With TPSS, we obtain for Ti4In (Immm) a density of electronic states g(E) within roughly 0.4 eV on either side of the Fermi level of 1.304 states/eV per atom.